First-principles data

Compound, Symmetry, Case, Theory, ¹⁷O HFC principal value Aii (lowest in magnitude) [MHz], Intermediate-magnitude principal value of the ¹⁷O hyperfine tensor [MHz], Largest-magnitude principal value of the ¹⁷O hyperfine tensor [MHz], Core-polarisation term of the isotropic ¹⁷O HFCC [MHz]
α-Al2O3, R-3c, "Zn on Al's site next to a vacancy of Al, charge -2, spin 1, about C1 symmetry, nucleus: O with 3 Al at 1.82 to 2.01 Å and 1 Zn at 2.15 Å, 4.92 Å from the atom with the most spin", HSE, -5.82, -5.95, -36.4, 8.32